When BiCuOS in P4/nmm, No. 129 is calculated with AFQMC on cohesion (against r2SCAN), the AFQMC correction to the cohesive energy is -0.03 eV atom⁻¹. When BaAs₂P in C2/m, No. 12 is calculated with AFQMC on cohesion (against r2SCAN+rVV10), the AFQMC correction to the cohesive energy is -0.20 eV atom⁻¹. We ran AFQMC on cohesion (against r2SCAN) on LiSbSe₂ in R-3m, No. 166 and found that its AFQMC correction to the cohesive energy is 0.13 eV atom⁻¹. We ran AFQMC on cohesion (against r2SCAN+rVV10) on MgGaAlTe4 in I-4 and found that its AFQMC correction to the cohesive energy is -0.12 eV atom⁻¹. When B1 BaO is calculated with AFQMC on cohesion (against r2SCAN+rVV10), the AFQMC correction to the cohesive energy is -0.25 eV atom⁻¹. We ran AFQMC on cohesion (against r2SCAN+rVV10) on ordered AlAs₀.₅P₀.₅ in I-42d, No. 122 and found that its AFQMC correction to the cohesive energy is -0.09 eV atom⁻¹. When ordered Rb₀.₅Li₀.₅Cl in Cmcm, No. 63 is calculated with AFQMC on cohesion (against r2SCAN+rVV10), the AFQMC correction to the cohesive energy is -0.01 eV atom⁻¹. When NaBeP in P6₃/mmc, No. 194 is calculated with AFQMC on cohesion (against r2SCAN), the AFQMC correction to the cohesive energy is -0.06 eV atom⁻¹. When Ag₂GaBS₄ in I-4, No. 82 is calculated with AFQMC on cohesion (against r2SCAN), the AFQMC correction to the cohesive energy is 0.05 eV atom⁻¹. When Mg2SnSiP4 in I-4 is calculated with AFQMC on cohesion (against r2SCAN), the AFQMC correction to the cohesive energy is 0.06 eV atom⁻¹. When LiSbS₂ in C2/c, No. 15 is calculated with AFQMC on cohesion (against r2SCAN), the AFQMC correction to the cohesive energy is 0.10 eV atom⁻¹. We ran AFQMC on cohesion (against r2SCAN) on ordered Ba₀.₅Ca₀.₅F₂ in Cmc2₁, No. 36 and found that its AFQMC correction to the cohesive energy is -0.10 eV atom⁻¹. When AgAsO₃ in R-3, No. 148 is calculated with AFQMC on cohesion (against r2SCAN), the AFQMC correction to the cohesive energy is 0.04 eV atom⁻¹. We ran AFQMC on cohesion (against r2SCAN) on RbTlO2 in R-3m and found that its AFQMC correction to the cohesive energy is 0.09 eV atom⁻¹. We ran AFQMC on cohesion (against r2SCAN) on MgPt₃O₆ in Cmmm, No. 65 and found that its AFQMC correction to the cohesive energy is -0.03 eV atom⁻¹. When BeIn₂S₄ in I-42m, No. 121 is calculated with AFQMC on cohesion (against r2SCAN), the AFQMC correction to the cohesive energy is 0.09 eV atom⁻¹. We ran AFQMC on cohesion (against r2SCAN) on Si₂(CN₂)N₂ in Aea2, No. 41 and found that its AFQMC correction to the cohesive energy is 0.00 eV atom⁻¹. When Li₂SnGeS₄ in I-42m, No. 121 is calculated with AFQMC on cohesion (against r2SCAN), the AFQMC correction to the cohesive energy is 0.14 eV atom⁻¹. We ran AFQMC on cohesion (against r2SCAN) on Ca₃GeN₃ in R-3, No. 148 and found that its AFQMC correction to the cohesive energy is -0.13 eV atom⁻¹. We ran AFQMC on cohesion (against r2SCAN+rVV10) on Li₅AsSe₄Cl₂ in Amm2, No. 38 and found that its AFQMC correction to the cohesive energy is 0.01 eV atom⁻¹. We ran AFQMC on cohesion (against r2SCAN) on NaCaP in P-62m and found that its AFQMC correction to the cohesive energy is -0.10 eV atom⁻¹. When BeSiP₂ in I-42d, No. 122 is calculated with AFQMC on cohesion (against r2SCAN), the AFQMC correction to the cohesive energy is 0.04 eV atom⁻¹. We ran AFQMC on cohesion (against r2SCAN) on SiNCl in Pca21 and found that its AFQMC correction to the cohesive energy is 0.08 eV atom⁻¹. We ran AFQMC on cohesion (against r2SCAN+rVV10) on RbK₂Au₃Sb₂ in R-3m, No. 166 and found that its AFQMC correction to the cohesive energy is -0.16 eV atom⁻¹.